Simulation summary

* WMoO6, sheet, +2% biaxial strain in its plane: SCAN (remark: doubtful) electron affinity χ 7.34 eV
* ScTeCl, 2D slab: LDA (remark: doubtful) electron affinity χ 4.84 eV